Computed values

## In-P bond breaking by HBr(aq) in InP modeled as an In(OH)₂(H₂O)-PH₂ cluster, explicit solvation by 3 extra waters, 1 molar etchant in preassociated form, bond from metal to entering group formed first
DLPNO-CCSD(T)/CBS//B3LYP-D4 plus ωB97M-V/SMD solvation results
remark: this method missed its lab check; a lower path may exist; the metal has fewer neighbors than in many solids, so may react far more easily than its film; the metal may hold too few waters; ωB97M-V's barriers on metals are below measured ones
ΔG‡(25 °C, largest rise from reactants or any earlier minimum): 124.7 kJ mol⁻¹
lg(k/s⁻¹) per bond from Eyring theory at 25 °C and c(preassociated etchant) = 1 mol/L: -9.1

## amorphous InGaZnO4 of low density (4.75 g/cm³), O atom (bonded to 2 In and 1 Ga; 3.93 Å from the defect) at an O vacancy holding one H (charge +1; as H on metal; the missing O was bonded to 1 In and 2 Ga; nearest metals In at 2.0 Å, Ga at 2.7 Å, Ga at 2.9 Å, Zn at 3.2 Å and Zn at 3.3 Å)
r2SCAN meta-GGA results
remark: such values missed their lab check; a learned potential made the glass; includes a lasting rearrangement of the glass
C_Q(¹⁷O): 5.20 MHz
asymmetry parameter η of the electric field gradient tensor: 0.31

## anatase-type TiO₂ with Ti-site co-doping by 1 Mg and 1 W per 8 formula units, lowest-energy configuration found, relaxed to zero stress, space group P4̄2m
r2SCAN+rVV10 results
remark: not checked against measurements
maximum displacement d_max of O from its ideal site: 0.09 Å

## α-NbPt₃, after r2SCAN structural relaxation, unit cell with a < c < b
r2SCAN with spin–orbit coupling + Boltzmann transport with a constant relaxation time results
remark: the same calculation in r2SCAN missed its lab check on Hall coefficients for a constant mean free path; so anisotropic that a polycrystal's value can lie far from the mean
ordinary R_H at 295 K (H ∥ a, low-field limit, negative if electron-like): 9.97 ×10⁻¹⁰ m³/C
ordinary Hall effect (OHE) coefficient in a weak b-axis magnetic field at 295 K (negative for electrons): 7.03 ×10⁻¹⁰ m³/C
ordinary weak-field Hall coefficient at 295 K with the field along the c axis (negative for electron-like carriers): 4.45 ×10⁻¹⁰ m³/C
direction-averaged initial slope dρ_H/dB of the ordinary Hall resistivity at 295 K (negative if electron-like): 7.15 ×10⁻¹⁰ m³/C

## monoclinic (P21/c) Hf₀.₅Zr₀.₅O₂ with Al on 3.12% and Y on 3.12% of cation sites and compensating vacancies on 1.56% of O sites, zero pressure, one Hf₁₅Zr₁₅AlYO₆₃ SQS
HSE06 on r2SCAN+rVV10 geometries results
remark: not checked against measurements
highest occupied state relative to that of the ferroelectric Pca2_1 phase (anion alignment): -0.02 eV
conduction band minimum relative to that of the polar Pca21 phase (aligned at the anions): 0.08 eV

## amorphous gallium zinc oxide with an atomic Ga:Zn ratio of 2:1, Zn atom (bonded to 5 O; 2.55 Å from the defect) at interstitial H (charge +1; as a hydroxyl; nearest metals Ga at 2.4 Å, Zn at 2.5 Å, Zn at 2.5 Å, Ga at 2.7 Å and Ga at 2.8 Å)
r2SCAN meta-GGA results
remark: not checked against measurements; a learned potential made the glass; without the cell's charged background, about 0.2 eV higher per unit of positive charge; with the core hole its sign may differ
Zn 1s binding energy shift in the initial-state approximation, relative to the Zn mean in the pristine film: -0.08 eV
initial-state ΔBE(Zn 1s) vs. the same atom without the defect: 0.45 eV

## gaseous CHClBr, name: bromochloromethyl radical
ωB97M-V without VV10//ωB97X-D3(BJ) results
μ: 0.80 D

## bare amorphous Al₂O₃ surface, reaction Al* + H(Me2amd)(g) → Al(Me2amd)* + H* (on O) (Me2amd = N,N'-dimethylacetamidinate) at a top Al atom (originally bonded to 3 O), simulation cell with a 1.11 nm² cross-section parallel to the surface
ωB97M-V//r2SCAN+rVV10 results
remark: not checked against measurements; one patch of a glass that a learned potential made
reaction energy for uptake of the ligand: -2.83 eV